Simulation summary

monoclinic Ca<sub>2</sub>FeCo<sub>3</sub>Si<sub>2</sub>P<sub>2</sub> (space group C2) | hybrid DFT (HSE06) | near-Fermi-level density of states (DOS, window half-width ≈ 0.2 eV): 0.227 states/eV per atom
rhombohedral CrB<sub>2</sub> (space group R-3m), on the lattice of MoB2 | DFT (PBEsol) | near-Fermi-level density of states (DOS, window half-width ≈ 0.2 eV): 0.531 states/eV per atom
trigonal ZrTi<sub>3</sub>C<sub>2</sub>S<sub>2</sub> (space group P3m1) | hybrid DFT (HSE06) | near-Fermi-level density of states (DOS, window half-width ≈ 0.2 eV): 0.202 states/eV per atom
tetragonal La<sub>2</sub>PtAg (space group P4/mmm) | LDA (VWN) | near-Fermi-level density of states (DOS, window half-width ≈ 0.2 eV): 1.016 states/eV per atom | average Fermi velocity: 4.061 10⁵ m/s
rhombohedral Ga<sub>2</sub>AsTe (space group R-3m) | DFT (r2SCAN) | near-Fermi-level density of states (DOS, window half-width ≈ 0.2 eV): 0.262 states/eV per atom | average Fermi velocity: 10.12 10⁵ m/s
rhombohedral ZnSi (space group R-3m) | WC | near-Fermi-level density of states (DOS, window half-width ≈ 0.2 eV): 0.372 states/eV per atom
MgHfRuAu (space group F-43m) | BEEF-vdW | near-Fermi-level density of states (DOS, window half-width ≈ 0.2 eV): 0.594 states/eV per atom | average Fermi velocity: 5.128 10⁵ m/s
tetragonal Ir<sub>2</sub>ZnSi (space group P4/mmm) | DFT (PBEsol) | near-Fermi-level density of states (DOS, window half-width ≈ 0.2 eV): 0.342 states/eV per atom | arithmetic mean of the Voigt and Reuss shear moduli: 92.84 GPa | VRH-averaged elastic modulus E: 246.6 GPa | C11: 454.6 GPa | C12: 130.0 GPa | C13: 187.2 GPa